Computed values

formula  space group  functional  result
BaSc2(SeO3)4  P-1, triclinic  DFT-HSE06  calculated Eg (direct) 5.64 eV; calculated band gap in the presence of spin-orbit coupling 5.63 eV
CoRhIO6  P-31c, trigonal  DFT-r2SCAN  EFG Vzz (I) 4.78 ×10²¹ V/m²; asymmetry parameter η of the I EFG tensor 0.00; unsigned quadrupole coupling constant (QCC) of I 79.6 MHz; frequency of the uppermost I NQR line 23.9 MHz; EFG Vzz (O) -14.7 ×10²¹ V/m²; asymmetry parameter η of the O EFG tensor 0.74